Within TASK, the In(Cu) defect in cubic CuBC4N4 [P-43m, #215] (1 in 4) is found to have a total spin moment per cell of 2.002 Bohr magnetons.
monoclinic BaAg2SiS2Te2 [C2, #5] was studied in HSE06, where its cell volume per atom equals 28.1 Å^3/atom.
orthorhombic Nb2W2Mo(0 1 0) [Fmm2, #42] (4.5 Å film) was studied in r2SCAN, where its specific surface energy equals 2.88 J/m^2.
tetragonal TaRh2Al(1 0 0) [I4/mmm, #139] (6.1 Å film) was studied in LDA (remark: doubtful: it includes the strain energy of another functional's geometry), where its specific surface energy equals 2.71 J/m^2.
orthorhombic Mg4YAg(0 0 1) [Pmma, #51] (15.3 Å film) was studied in r2SCAN, where its ⟨d_NN⟩ equals 2.853 Å, its height difference between the highest and lowest nuclei in the film equals 13.37 Å and its minimum distance between any two atoms equals 2.750 Å.
The Al(Mo) defect in WC-type MoC (1 in 18) was studied in rev-vdW-DF2, where its mean density of states in a window of roughly ±0.4 eV centred on E_F equals 0.327 states/eV per atom.
Within HSE06, monoclinic Hf2Se3(0 1 0) [C2/c, #15] (11.1 Å film) is found to have a mean density of states in a window of roughly ±0.2 eV centred on E_F of 0.429 states/eV per atom.
Within MS-PBEl, In4B4P2Sb5As [Fmm2] (remark: doubtful: it includes the strain energy of another functional's geometry) is found to have an In2B2PSb3–In2B2PAs3 mixing energy (P-4m2 endmembers as reference) of 0.640 meV/atom.
orthorhombic ordered SnTe1.5S0.5 [Fmm2, #42] was studied in HSE06+D3(BJ), where its cell volume per atom equals 32.0 Å^3/atom.
rhombohedral Sr2P(10-11) [R-3m, #166] (11.2 Å film) was studied in PBEsol, where its vacuum work function equals 2.32 eV.
tetragonal B5N4P(1 0 0) [I-4, #82] (9.0 Å film) was studied in HSE06, where its IP equals 5.82 eV.
Within PBEsol, the (11-20) surface of Ba2PdSe [R-3m] (9.1 Å film) is found to have a specific surface energy of 0.59 J/m^2.